formula & case & method & remark & transition level above valence band of GaN (+4/+3) [eV] \\
\hline
Ga vacancy near the interface of SiO2 on polar GaN & in GaN, 0.6 Å from interface 1 (GaN (0001), Ga face, against SiO2), 3 N + 1 O neighbours & TASK & one site in one model; one charge is only metastable; includes a wider rearrangement of the stack; not converged with the cell's size; the same calculation in HSE06 missed its lab check & -0.80 \\